Simulation summary

At the HSE06 level, Lu₂AsTe in P6₃/mmc shows a density of states within about 0.2 eV of the Fermi level of 0.360 states/eV per atom.
According to PET-OMAD-S (machine-learned potential), Al₄Cu₃La₂Mg in P4̄m2 (remark: doubtful: it relaxed to a cell whose proportions differ from the given one's by over 8%) has a lowest optical phonon at the zone centre (negative if imaginary) of 67.21 cm⁻¹.